First-principles data

formula & space group & functional & result \\
\hline
NbNiB & Pnma, no. 62 & r²SCAN, with independent particles & film's extinction coefficient k at 193 nm 2.51; film's refractive index n at 193 nm 1.80; thickness for an optical density of 3 at 193 nm 42 nm \\
LaIr₂BeSi & I4mm, no. 107 & r²SCAN, with independent particles & film's extinction coefficient k at 193 nm 1.96; film's refractive index n at 193 nm 1.95; thickness for an optical density of 3 at 193 nm 54 nm \\
Ni₂Nb₃SbO₁₂ & Cmm2, no. 35 & r²SCAN+U with the gap of HSE06, with independent particles & film's extinction coefficient k at 193 nm 1.31; film's refractive index n at 193 nm 2.10 \\
RbTaO₃ (rubidium tantalate) & R3m, no. 160 & r²SCAN with the gap of HSE06, with independent particles & film's extinction coefficient k at 193 nm 1.17; film's refractive index n at 193 nm 2.35 \\
Sb₃AsO₆ & P2₁, no. 4 & r²SCAN with the gap of HSE06, with independent particles & film's extinction coefficient k at 193 nm 1.01; film's refractive index n at 193 nm 2.09 \\
Bi2S3 & Pnma & r²SCAN with the gap of HSE06, with independent particles & film's extinction coefficient k at 193 nm 2.33; film's refractive index n at 193 nm 1.13 \\
SrGeN2 & P21/c & r²SCAN with the gap of HSE06, with independent particles & film's extinction coefficient k at 193 nm 1.15; film's refractive index n at 193 nm 2.72 \\
Re₂AlB₂ & Cmmm, no. 65 & r²SCAN+rVV10, with independent particles & film's extinction coefficient k at 193 nm 2.15; film's refractive index n at 193 nm 2.77; thickness for an optical density of 3 at 193 nm 47 nm \\
Hg₄As₆O₁₁ & C2/c, no. 15 & r²SCAN+rVV10 with the gap of HSE06, with independent particles & film's extinction coefficient k at 193 nm 1.13; film's refractive index n at 193 nm 2.04 \\
MnAlB & Cmcm & r²SCAN, with independent particles & film's extinction coefficient k at 193 nm 2.44; film's refractive index n at 193 nm 1.65; thickness for an optical density of 3 at 193 nm 44 nm \\
MnOsAl₄ & P4/mmm, no. 123 & r²SCAN, with independent particles & film's extinction coefficient k at 193 nm 2.86; film's refractive index n at 193 nm 1.94; thickness for an optical density of 3 at 193 nm 37 nm \\
NaSn₂S₄ & R-3m, no. 166 & r²SCAN, with independent particles & film's extinction coefficient k at 193 nm 1.99; film's refractive index n at 193 nm 2.03 \\
Nb₂O₃ (niobium(III) oxide) & C2/c, no. 15 & r²SCAN, with independent particles & film's extinction coefficient k at 193 nm 0.80; film's refractive index n at 193 nm 2.27; thickness for an optical density of 3 at 193 nm 129 nm \\
Pt4SeS3 & P-4m2 & r²SCAN with the gap of HSE06, with independent particles & film's extinction coefficient k at 193 nm 1.38; film's refractive index n at 193 nm 2.25 \\
BaMg₂N₂ & P-3m1, no. 164 & r²SCAN with the gap of HSE06, with independent particles & film's extinction coefficient k at 193 nm 1.11; film's refractive index n at 193 nm 2.44 \\
Pd₈O₄BrCl₇ & P1, no. 1 & r²SCAN with the gap of HSE06, with independent particles & film's extinction coefficient k at 193 nm 1.14; film's refractive index n at 193 nm 2.15 \\
Ba3Ga2N4 & Pnna & r²SCAN with the gap of HSE06, with independent particles & film's extinction coefficient k at 193 nm 1.65; film's refractive index n at 193 nm 2.04 \\
AlZr₄Se₈ & F-43m, no. 216 & r²SCAN, with independent particles & film's extinction coefficient k at 193 nm 2.09; film's refractive index n at 193 nm 1.94; thickness for an optical density of 3 at 193 nm 51 nm \\
LaIr2 & Fd-3m & r²SCAN, with independent particles & film's extinction coefficient k at 193 nm 2.28; film's refractive index n at 193 nm 1.39; thickness for an optical density of 3 at 193 nm 48 nm \\
Tl₂CuBrCl₂ & Cmmm, no. 65 & r²SCAN with the gap of HSE06, with independent particles & film's extinction coefficient k at 193 nm 1.24; film's refractive index n at 193 nm 2.08 \\
PbCu₂O₄ & I4₁/a, no. 88 & r²SCAN+U with the gap of HSE06, with independent particles & film's extinction coefficient k at 193 nm 0.78; film's refractive index n at 193 nm 1.59 \\
Sn3TeS6 & C2 & r²SCAN+rVV10 with the gap of HSE06, with independent particles & film's extinction coefficient k at 193 nm 2.14; film's refractive index n at 193 nm 2.66 \\
Sb2SiO5 & C2/c & r²SCAN+rVV10 with the gap of HSE06, with independent particles & film's extinction coefficient k at 193 nm 0.85; film's refractive index n at 193 nm 2.47 \\
MnTi₂O₅ & Cmcm, no. 63 & r²SCAN+U with the gap of HSE06, with independent particles & film's extinction coefficient k at 193 nm 1.16; film's refractive index n at 193 nm 2.17 \\
Mg₇CrSn₄N₁₂ & Pmn2₁, no. 31 & r²SCAN with the gap of HSE06, with independent particles & film's extinction coefficient k at 193 nm 1.23; film's refractive index n at 193 nm 2.37 \\
Na₂AgPS₄ & I-42m, no. 121 & r²SCAN with the gap of HSE06, with independent particles & film's extinction coefficient k at 193 nm 1.45; film's refractive index n at 193 nm 2.69 \\
BaAgBiSe₃ & P2₁/m, no. 11 & r²SCAN+rVV10 with the gap of HSE06, with independent particles & film's extinction coefficient k at 193 nm 1.76; film's refractive index n at 193 nm 1.34 \\
In4GaN5 & I-4 & r²SCAN+rVV10 with the gap of HSE06, with independent particles & film's extinction coefficient k at 193 nm 1.06; film's refractive index n at 193 nm 2.47 \\
MgGaON & Pca2₁, no. 29 & r²SCAN with the gap of HSE06, with independent particles & film's extinction coefficient k at 193 nm 0.33; film's refractive index n at 193 nm 2.33 \\
columbite-type nickel niobate & - & r²SCAN+U with the gap of HSE06, with independent particles & film's extinction coefficient k at 193 nm 1.52; film's refractive index n at 193 nm 2.57 \\
Lu3HfPt4Sn4 & P-62m & r²SCAN, with independent particles & film's extinction coefficient k at 193 nm 2.15; film's refractive index n at 193 nm 1.76; thickness for an optical density of 3 at 193 nm 50 nm \\
NiSc₅N₄ & P6₃/mmc, no. 194 & r²SCAN, with independent particles & film's extinction coefficient k at 193 nm 1.49; film's refractive index n at 193 nm 2.05 \\